First-principles data

- monoclinic Sr$_2$RhZn$_2$ in C2/m: r2SCAN average Bader volume per Sr atom 22.0 Å^3, average Bader volume per Rh atom 29.1 Å^3, average Bader volume per Zn atom 27.4 Å^3